DFT results

1. β-silicon nitride (space group P6₃/m, No. 176), nearest-neighbor Si_N–C_N pair, charge -1, spin 1/2, on the N site with 3 Si at a mean 1.73 Å and the N site with 3 Si at a mean 1.73 Å, about C1 symmetry, nucleus: N with 3 Si at 1.71 to 1.75 Å, 1.75 Å from the atom with the most spin: HSE06 (remark: this charge is never the stable one) principal component of A(¹⁴N) with the smallest absolute value 42.5 MHz, intermediate-magnitude principal value of the ¹⁴N hyperfine tensor 42.9 MHz, largest-magnitude principal value of the ¹⁴N hyperfine tensor 48.8 MHz, core polarisation term of the ¹⁴N isotropic HFCC -1.09 MHz